DFT results

When the thallium samarium fluoride TlSm₂F₇ in Cmmm is calculated with DFT-r2SCAN, the electron density of states mass is 1.9 m_e, the effective density of conduction states at 300 K is 6.5e+19 per cm³, the distance to the next conduction band is 0.77 eV, the hole mass is 8.4 m_e, the hole density of states mass is 8.4 m_e and the effective density of valence states at 300 K is 6.1e+20 per cm³.
We ran r2SCAN+rVV10 on C₂H₆N₈O₄ in P1̄ and found that its electron density of states mass is 6.2 m_e, its effective density of conduction states at 300 K is 3.9e+20 per cm³, its distance to the next conduction band is 0.11 eV, its hole mass is 17 m_e, its hole density of states mass is 14 m_e and its effective density of valence states at 300 K is 1.3e+21 per cm³.
When Ba2TiSe5 in P21/c is calculated with r2SCAN+rVV10, the electron density of states mass is 9.4 m_e, the effective density of conduction states at 300 K is 7.3e+20 per cm³, the distance to the next conduction band is 0.00 eV, the hole mass is 1.7 m_e, the hole density of states mass is 4.1 m_e and the effective density of valence states at 300 K is 2.1e+20 per cm³.
We ran r2SCAN+rVV10 on YInGa2Br6 in R3 and found that its electron density of states mass is 5.2 m_e, its effective density of conduction states at 300 K is 2.9e+20 per cm³, its distance to the next conduction band is 0.09 eV, its hole mass is 1.2 m_e, its hole density of states mass is 1.6 m_e and its effective density of valence states at 300 K is 5e+19 per cm³.
We ran DFT-r2SCAN on the sodium yttrium bismuth sulfide Na₂YBiS₄ in P2/m and found that its electron density of states mass is 0.78 m_e, its effective density of conduction states at 300 K is 1.7e+19 per cm³, its distance to the next conduction band is 0.27 eV, its hole mass is 0.68 m_e, its hole density of states mass is 0.97 m_e and its effective density of valence states at 300 K is 2.4e+19 per cm³.
We ran DFT-r2SCAN on the indium tantalum fluoride InTa₂F₁₁ in Ibam and found that its electron density of states mass is 6.1 m_e, its effective density of conduction states at 300 K is 3.8e+20 per cm³, its distance to the next conduction band is 0.04 eV, its hole mass is 3.6 m_e, its hole density of states mass is 3.9 m_e and its effective density of valence states at 300 K is 2e+20 per cm³.
We ran r2SCAN+rVV10 on RbTaOCl₄ in C2 and found that its electron density of states mass is 2.4 m_e, its effective density of conduction states at 300 K is 9.4e+19 per cm³, its distance to the next conduction band is 0.31 eV, its hole mass is 2.4 m_e, its hole density of states mass is 5.4 m_e and its effective density of valence states at 300 K is 3.1e+20 per cm³.
We ran r2SCAN+U on PbNi(SeO3)2 in Cmc21 and found that its electron density of states mass is 6.6 m_e, its effective density of conduction states at 300 K is 4.3e+20 per cm³, its distance to the next conduction band of its spin is 0.00 eV, its hole mass is 11 m_e, its hole density of states mass is 12 m_e and its effective density of valence states at 300 K is 1e+21 per cm³.
When the lanthanum niobium oxide La₃NbO₇ in Cmcm is calculated with DFT-r2SCAN, the electron density of states mass is 4.7 m_e, the effective density of conduction states at 300 K is 2.6e+20 per cm³, the distance to the next conduction band is 0.23 eV, the hole mass is 2.2 m_e, the hole density of states mass is 2.9 m_e and the effective density of valence states at 300 K is 1.2e+20 per cm³.
We ran DFT-r2SCAN on the yttrium hafnium iridium oxide YHfIrO₆ in P3̄1c and found that its electron density of states mass is 9.0 m_e, its effective density of conduction states at 300 K is 6.8e+20 per cm³, its distance to the next conduction band of its spin is 0.08 eV, its hole mass is 4.5 m_e, its hole density of states mass is 7.1 m_e and its effective density of valence states at 300 K is 4.7e+20 per cm³.
When Na3Np2NbN6 in P-1 is calculated with DFT-r2SCAN, the electron density of states mass is 6.3 m_e, the effective density of conduction states at 300 K is 3.9e+20 per cm³, the distance to the next conduction band of its spin is 0.07 eV, the hole mass is 26 m_e, the hole density of states mass is 14 m_e and the effective density of valence states at 300 K is 1.3e+21 per cm³.
We ran DFT-r2SCAN on Ba₇H₁₂F₂ in P6̄ and found that its electron density of states mass is 5.0 m_e, its effective density of conduction states at 300 K is 2.8e+20 per cm³, its distance to the next conduction band is 0.06 eV, its hole mass is 3.5 m_e, its hole density of states mass is 5.0 m_e and its effective density of valence states at 300 K is 2.8e+20 per cm³.
When LiCe₂AgO₂Te₂ in P4̄m2 is calculated with DFT-r2SCAN, the electron density of states mass is 1.8 m_e, the effective density of conduction states at 300 K is 6e+19 per cm³, the distance to the next conduction band of its spin is 0.04 eV, the distance to the conduction bottom of the other spin is 0.60 eV, the hole density of states mass is 18 m_e and the effective density of valence states at 300 K is 2e+21 per cm³.
When Na6H5F in C2/m is calculated with DFT-r2SCAN, the electron density of states mass is 1.1 m_e, the effective density of conduction states at 300 K is 2.8e+19 per cm³, the distance to the next conduction band is 0.91 eV, the hole mass is 1.9 m_e, the hole density of states mass is 4.5 m_e and the effective density of valence states at 300 K is 2.4e+20 per cm³.
When CaH₂P₄O₁₂ in P2₁/c is calculated with DFT-r2SCAN, the electron density of states mass is 0.55 m_e, the effective density of conduction states at 300 K is 1e+19 per cm³, the distance to the next conduction band is 1.21 eV, the hole mass is 11 m_e, the hole density of states mass is 9.5 m_e and the effective density of valence states at 300 K is 7.3e+20 per cm³.
We ran r2SCAN+rVV10 on Rb₂SnI₃Br in Immm and found that its electron density of states mass is 0.91 m_e, its effective density of conduction states at 300 K is 2.2e+19 per cm³, its distance to the next conduction band is 0.17 eV, its hole mass is 0.13 m_e, its hole density of states mass is 0.53 m_e and its effective density of valence states at 300 K is 9.6e+18 per cm³.